crystal	symmetry	theory	density of states within about 0.2 eV of the Fermi level [states/eV per atom]	mean Fermi velocity [10⁵ m/s]
SnMo2Ge	R3m	PBEsol	0.801	3.695